Crystal  System  Functional  Remark  ε(0/-2) − E_VBM (monolayer WS2) [eV]
interstitial O near the interface of amorphous HfO2 on monolayer WS2  3.7 Å into the amorphous HfO2 from interface 2, bonded to 2 Hf at charge 0, bonded to 4 Hf at charge -2  HISS  one site in one model; includes a wider rearrangement of the stack; the defect moves or rebonds away from this site; its depth differs with its charge; the same calculation in HSE06 missed its lab check  0.87